DFT results

When Na5AuBrCl3 (Cm) is calculated with PET-MAD-S 1.6 (machine-learned potential), the energy of formation is -1.65 eV per atom.
When a (110)-oriented Ir4CuAl5 surface (P4/mmm) (6.3 Å film) is calculated with DFT (r2SCAN), the work function is 5.02 eV.
When SrMg6Al2 (P4/mmm) is calculated with DFT (r2SCAN), the bulk modulus is 41 GPa.
When the Co_Ni defect in Ni4AgIn (F-43m) (1 in 16) is calculated with DFT (PBEsol) (remark: doubtful), the substitution energy is 0.38 eV.
When the Te_Sb defect in Fr3K2AgSb2 (R-3m) (1 in 8) is calculated with DFT (r2SCAN), the lattice constant a is 6.368 Å, the lattice constant c is 29.81 Å, the mean distance from the doped site to its nearest neighbour is 2.758 Å and the change in volume per atom is 0.674 %.
We ran optPBE-vdW on Cd4Zn4Se7Te (P3m1) and found that its calculated gap between filled and empty levels is 0.000 eV.
We ran r²SCAN+SOC on the (100) surface of Pd4Cu3In2 (C2/m) (8.0 Å film) and found that its work function is 4.46 eV.
We ran DFT (LDA) on a (100)-oriented NbCrTe5 surface (P21/m) (8.8 Å film) and found that its net moment is 0.24 μB per atom.
We ran PBE0+SOC on In4Ga3N7 (Cm) and found that its calculated widest gap near the Fermi level is 1.725 eV and its calculated gap between filled and empty levels is 1.725 eV.
When the neutral W_Cr defect in CrV2WN4 (P-6m2) (32-atom cell) is calculated with v2-sregTM, the density of states within about 0.4 eV of the Fermi level is 0.499 states/eV per atom.
We ran vdW-DF2 on a (010)-oriented Au4ZnGe surface (Fddd) (8.9 Å film) (remark: doubtful: it includes the strain energy of another functional's geometry) and found that its surface energy is 0.12 J/m².
When the As_S defect in CoRh2S4 (Fd-3m) (6.25% As) is calculated with optPBE-vdW, the density of states within about 0.4 eV of the Fermi level is 0.560 states/eV per atom.
We ran DFT (r2SCAN) on IrPtB4 (Pmm2) and found that its volume is 9.8 Å³ per atom.
We ran DFT (PBEsol) on Rb2WClBr5 (I4mm) and found that its elastic constant C33 is 20.68 GPa, its elastic constant C44 is 9.40 GPa, its Poisson's ratio (Hill average) is 0.283, its longitudinal speed of sound in a polycrystal is 2.240 km/s, its transverse speed of sound in a polycrystal is 1.233 km/s and its elastic Debye temperature is 131.4 K.
We ran MACE-MPA-0 (machine-learned potential) on Nb2CuZn3 (P63/mmc) and found that its energy of formation is -0.11 eV per atom.
When Al substituting for Fe (8-fold site) in Fe5Ge3 (P63/mcm) (1 in 20) is calculated with r²SCAN+rVV10, the density of states within about 0.4 eV of the Fermi level is 0.591 states/eV per atom, the spin polarisation near the Fermi level is -41.92 %, the net spin moment of the cell is 45.28 μB and the largest spin moment on one atom is 2.849 μB.